Pt2Te3 (R-3m, #166), r2SCAN-relaxed structure / HSE06 + Boltzmann transport with a constant mean free path (remark: not checked against measurements; without dispersion, so weakly bound layers or chains may lie too far apart) / three-axis-averaged transverse orbital Δρ/ρ(0) at Bℓ = 100 T nm (ℓ the mean free path) 2.0 % / three-axis-averaged transverse orbital Δρ/ρ(0) at Bℓ = 1000 T nm (ℓ the mean free path) 71 % / longitudinal orbital MR ratio [ρ(B) − ρ(0)]/ρ(0) at Bℓ = 100 T nm, three-axis mean 2.5 % / longitudinal orbital MR ratio [ρ(B) − ρ(0)]/ρ(0) at Bℓ = 1000 T nm, three-axis mean 59 %
elementary step CHCHCHC(C)C* → CHCHCH* + CCC* on NiSi(111) with mixed Ni/Si termination / optB88-vdW//rev-vdW-DF2 (remark: the same calculation in rev-vdW-DF2 missed its lab check) / E_TS − E_IS, with the adsorbed reactant as initial state 0.83 eV
alpha-quartz SiO2, Bi substituting for Si (Bi_Si), net magnetization 0 μB (q = +1), 1 μB (q = 0) / r2SCAN (remark: such values missed their lab check) / PL band width W(0 K) for electron capture by the +1 state 0.52 eV
O substituting for N in a stack of amorphous HfO2 sandwiched between TiN(001) electrodes, with 5.2 nm⁻² of excess O, electrode surface layer at interface 1, local coordination 1×Hf + 5×Ti, areal concentration 8.6×10¹³ cm⁻² / LAK (remark: one site in one model; not checked against measurements) / ΔE_f at the gate-electrode Fermi level, O2 and N2 molecules as references -2.47 eV
beta-Si3N4, Si-site vacancy (V_Si), charge -3, spin 1/2, about Cs symmetry, nucleus: N with 3 Si at 1.73 Å, 2.81 Å from the atom with the most spin / r2SCAN on HSE06 geometries / ¹⁴N nuclear quadrupole coupling constant -2.48 MHz / spin-up minus spin-down electron count in the atom's Voronoi cell 0.014 electrons
amorphous InZnO_x (In/Zn = 1/2), O atom (of a hydroxyl; neighbours Zn at 2.04 Å (which has 4 O), In at 2.17 Å (4 O), In at 2.35 Å (6 O); H at 1.004 Å; 1.0 Å from the defect) at an O vacancy holding two H (charge +2; as one H on metal and a hydroxyl; the missing O was bonded to 2 In and 2 Zn; nearest metals Zn at 2.0 Å, In at 2.1 Å, In at 2.6 Å, Zn at 3.0 Å and Zn at 3.0 Å) / r2SCAN (remark: such values missed their lab check; a learned potential made the glass; the sign means little, as η is near 1) / ¹⁷O quadrupole coupling C_Q (eQV_zz/h) -4.32 MHz / quadrupole asymmetry parameter η 0.99
wurtzite AlN (P63mc), Si on N's site, charge +2, spin 3/2, about C3v symmetry, nucleus: Al with 3 N at 1.84 Å and 1 Si at 2.39 Å, 2.39 Å from the atom with the most spin, mean of 3 alike / DD-PBE0 on HSE06 geometries (remark: the isotropic part lacks core polarization) / isotropic ²⁷Al HFCC 14.9 MHz / axial part b of the aluminum-27 hyperfine interaction (A∥ = A_iso + 2b) 6.77 MHz
ZnGaInO4 (P2/m, #10), Mn substituting for Ga (Mn_Ga), Ga and Zn ordered in rows, charge +2, spin 1, about Cs symmetry, nucleus: Zn with 4 O at 1.95 to 2.12 Å, 3.38 Å from the atom with the most spin, mean of 2 alike / HSE06 (remark: the isotropic part lacks core polarization) / zinc-67 hyperfine interaction along the principal axis of weakest coupling 2.27 MHz / ⁶⁷Zn principal hyperfine coupling constant (intermediate in magnitude) 2.86 MHz / zinc-67 hyperfine interaction along the principal axis of strongest coupling 3.15 MHz
amorphous indium gallium zinc oxide with an atomic ratio of In:Ga:Zn = 3:1:2, O atom (neighbours Zn at 1.92 Å (which has 4 O), Zn at 2.08 Å (4 O), In at 2.17 Å (6 O), In at 2.24 Å (5 O); 1.94 Å from the defect) at an O vacancy (charge +2; the missing O was bonded to 2 In and 1 Zn; nearest metals Zn at 2.0 Å, In at 2.3 Å, In at 2.6 Å, Ga at 3.2 Å and Zn at 3.3 Å) / r2SCAN with half a core hole (remark: such values missed their lab check; a learned potential made the glass) / O K-edge absorption onset shift relative to the same atom without the defect 0.65 eV / O K-edge XAS spectral centroid relative to that of the same atom in the absence of the defect -0.16 eV
gaseous tris(dimethylamido)(methyl)tin (SnMe(NMe2)3), Sn atom (bonded to 3 N and C), molecule in vacuo / r2SCAN on r2SCAN+rVV10 geometries / Bader charge on Sn in the ground state 1.95 e / QTAIM charge of Sn in the presence of the core hole, including the hole's charge 2.14 e
gaseous AlFI2, name: fluorodiiodoaluminium / ωB97M-V//ωB97X-D3(BJ) / energy of the relaxed cation relative to the cation at the neutral geometry -0.43 eV / energy change of the anion on relaxation from the neutral geometry -1.18 eV
reaction RhO(Cp)* → RhO* + (Cp)* on Rh(111) / optB88-vdW//rev-vdW-DF2 (remark: the same calculation in rev-vdW-DF2 missed its lab check; DFT didn't follow the whole path) / E_TS − E_IS, with the adsorbed reactant as initial state 0.86 eV
Al2Cu (I4/mcm, #140), N interstitial migration, in the direction of most rapid transport, [001] / r2SCAN + harmonic transition-state theory (remark: not checked against measurements) / log10 of the diffusion coefficient in m²/s at 100 °C -29.7 / log10 of the diffusion coefficient in m²/s at 400 °C -19.0 / log10 of the diffusion coefficient in m²/s at 800 °C -14.0 / effective activation energy of diffusivity, −k_B d(ln D)/d(1/T), at 400 °C 1.78 eV / common logarithm of the diffusion frequency factor D₀ in m²/s at 400 °C -5.7
gas-phase DI channel e⁻ + CH2BrI → 2e⁻ + CH2Br⁺ + I / ωB97M-V//ωB97X-D3(BJ) / 0 K thermochemical limit for the reaction 10.64 eV
θ-Al2O3 (C2/m, #12), diffusion of O-site N via O vacancies, path: the lowest for long-range travel along one line, charge +1 / PBEsol (remark: a rival form or path lies close; not checked against measurements) / lowest principal component of the activation elastic dipole tensor, transition state minus the orientation average of the ground state (positive if the crystal expands) -21.1 eV / middle eigenvalue of ΔP = P_saddle − ⟨P_ground state⟩, with ⟨ ⟩ the average over orientations (positive for lattice expansion) 7.1 eV / highest principal value of the activation elastic dipole tensor (saddle point minus orientation-averaged ground state, positive for expansion) 10.8 eV
clean (100)-oriented TiN surface, reaction [C4H9S]* + Ru(EtCp)(dmpd) → dmpd* + [C4H9S]Ru(EtCp) (Ru(EtCp)(dmpd) = (2,4-dimethylpentadienyl)(ethylcyclopentadienyl)ruthenium) at a full inhibitor layer of butanethiol (bound by BuSH → C4H9S* + ½ H2; 5.6 per nm²), less one molecule per cell,, cell footprint 1.78 nm², gas pressure set to 10 Pa / transition-state theory on rev-vdW-DF2//r2SCAN+rVV10 (remark: not checked against measurements; from a constrained structure, not a true saddle; the reference layer relaxed to a lower form; with estimated vibrations) / log10 of the reactive sticking coefficient at 250 °C -59.5
decomposition of surface-bound CH2NC to CH2* and CN* on Ru/Si-terminated CsCl-type RuSi (110) / RPBE//rev-vdW-DF2 / E_TS − E_IS, with the adsorbed reactant as initial state 0.82 eV
the gas-phase dissociation SbBr2⁺ → SbBr⁺ + Br / ωB97M-V//ωB97X-D3(BJ) (remark: not checked against measurements) / E_diss at 0 K 2.66 eV
amorphous indium gallium zinc oxide with an atomic ratio of In:Ga:Zn = 5:1:3, O atom (bonded to 2 In and 1 Zn; 2.81 Å from the defect) at interstitial H (charge +1; as a hydroxyl; nearest metals Zn at 2.4 Å, In at 2.7 Å, In at 2.9 Å, In at 2.9 Å and In at 2.9 Å) / HSE06 on r2SCAN geometries (remark: such values missed their lab check; a learned potential made the glass; includes a lasting rearrangement of the glass) / ¹⁷O quadrupole coupling C_Q (eQV_zz/h) 3.77 MHz
unsupported (010) nanosheet comprising 6 cationic layers of m-HfO2 (P21/c), in-plane cell optimized, areas taken as A_0 (as cut), no surface passivation / HSE06 on r2SCAN+rVV10 geometries (remark: not checked against measurements) / surface formation energy (mean of both faces) 1.38 J/m^2 / relative energy with the bulk monoclinic (P21/c) phase set to zero 378.9 meV per cation / absolute difference in E_vac between the top and bottom surfaces 0.00 eV
gaseous Ni(C2H4), name: (ethylene)nickel / PBE0-D3(BJ)//ωB97X-D3(BJ) (remark: not checked against measurements) / vertical IP 6.64 eV / AIE 6.49 eV / electron affinity (vertical) 0.28 eV
Ru (P63/mmc, #194), F interstitial migration, along the fastest direction [001], p(F2) = 1 bar, assuming a dilute solution and no compound formation / RPBE + harmonic transition-state theory on rescaled r2SCAN geometries and vibrations (remark: not checked against measurements; reaching this path from the most stable site may cost more) / log10 permeability in atoms/(m·s) at 100 °C -37.9 / log10 permeability in atoms/(m·s) at 400 °C -13.1 / log10 permeability in atoms/(m·s) at 800 °C -1.6
ScNiAl2 (Cmcm, #63), (010)-oriented single crystal, current direction [100], completely diffuse boundary scattering at the surfaces / r2SCAN + a Boltzmann size-effect model (remark: not checked against measurements; its bulk resistivity comes from a calculation that missed its lab check) / electrical resistivity as a 5 nm thin film at 295 K 15.9 μΩ·cm / electrical resistivity as a 10 nm thin film at 295 K 13.7 μΩ·cm / electrical resistivity as a 20 nm thin film at 295 K 12.4 μΩ·cm
HfO2 (orthorhombic, (100) orientation) on Al2O3 (amorphous), Al atom (bonded to 5 O at 1.80 to 1.90 Å; 4.0 Å into the amorphous Al2O3 from the interface) in a stack / PBEsol ΔSCF on HSE06 geometries (remark: atoms' shifts narrowly missed their lab check; one small model of the interface; the frozen core made Al's shifts 12% off in test molecules) / Al 2p core-level shift with respect to the mean binding energy in the a-Al2O3 interior -0.27 eV / initial-state contribution to the Al 2p core-level shift relative to the mean line inside the amorphous Al2O3 -0.27 eV / Al 2p final-state shift vs. the mean BE inside the a-Al2O3 layer 0.00 eV
monoclinic (P21/c) Hf0.5Zr0.5O2 with Sc on 3.12% of the cation sites and P on 3.12% of the cation sites, stress-free, one quasi-random Hf15Zr15ScPO64 cell / PBEsol (remark: not checked against measurements) / ε_∞ (mean) 5.05
otherwise clean Si0.5Ge0.5(001)-2×1 with its in-plane lattice constant fixed to that of Si (strain −2.0%), reaction PH* → P* + H* (decomposition of an adsorbed fragment; the group's H moves to a surface Si atom that is two bonds from its site) bridging the two atoms of one dimer (Si and Si), surface supercell of 2.36 nm² / RPBE//r2SCAN+rVV10 (remark: r2SCAN+rVV10 missed its lab check on barriers; one random arrangement of the alloy; the path was followed in a higher electronic state) / E_a 1.01 eV / reverse reaction barrier 0.93 eV
reaction SeO2Cl2(g) + e⁻ → SeOCl2⁻(g) + O(g) / r2SCAN-D4//ωB97X-D3(BJ) (remark: not checked against measurements) / 0 K thermochemical limit for the reaction -0.60 eV
H-covered Ge(111), reaction GeH3(g) + H* → GeH4(g) (abstraction by a radical) at a surface Ge atom, 1.25 nm² cell / transition-state theory on HSE06-D3(BJ)//r2SCAN+rVV10 with a CCSD(T) cluster correction (remark: r2SCAN+rVV10 missed its lab check on barriers) / log10 of the gas-surface reaction rate in s⁻¹ per free site at a reactant gas pressure of 1 Torr and 300 °C 3.0 / log10 of the gas-surface reaction rate in s⁻¹ per free site at a reactant gas pressure of 1 Torr and 400 °C 3.2 / log10 of the gas-surface reaction rate in s⁻¹ per free site at a reactant gas pressure of 1 Torr and 500 °C 3.4 / log₁₀ of the first-order rate constant for reaction from the adsorbed state, in s⁻¹, at 300 °C 11.1 / log₁₀ of the first-order rate constant for reaction from the adsorbed state, in s⁻¹, at 400 °C 11.4
ordered Hf0.5Zr0.5O2 (Pc, #7), Ga substituting for Hf (Ga_Hf), net magnetization 1 μB (q = -2), 0 μB (q = -3) / HISS (remark: one charge is never the lowest (negative U); the same atoms are lower as another defect; such barriers missed their lab check, and real ones can be far lower) / classical barrier to electron trapping by the defect in charge state -2, from configuration-coordinate curves 0.13 eV / Marcus-theory energy barrier to electron capture, initial charge -2 0.13 eV
amorphous indium gallium zinc oxide with an atomic ratio of In:Ga:Zn = 1:2:1, Zn atom (bonded to 4 O; 3.69 Å from the defect) at an O vacancy holding one H (charge -1; as H on metal; the missing O was bonded to 1 In, 1 Ga and 1 Zn; nearest metals In at 2.0 Å, Zn at 2.1 Å, Ga at 2.6 Å, Ga at 3.2 Å and Zn at 3.5 Å) / LAK on r2SCAN geometries (remark: such values missed their lab check; a learned potential made the glass; metals trap two of the electrons, and in HSE06 such forms are almost never as stable as charge +1; includes a lasting rearrangement of the glass) / electric quadrupole interaction constant C_Q(⁶⁷Zn) -17.6 MHz
polar orthorhombic (Pca21) HfO2 with La on 6.25% of the cation sites and F on 3.12% of the anion sites, stress-free, single Hf30La2O62F2 special quasirandom structure, lowest-barrier path found without constraints for polarization reversal in 32 formula units / PBEsol (remark: not checked against measurements) / polarization switching barrier 51.6 meV per formula unit
second TS of hydrolytic Si–O bond scission by H2O in aqueous SiF3-OSiF3 (a molecular model of SiO2), 3 further explicit waters, in pure water, associative path; at this point: H transfer / B3LYP-D4/C-PCM / length of the Si–O bond to the leaving group 1.683 Å / magnitude of the imaginary vibrational frequency 394 1/cm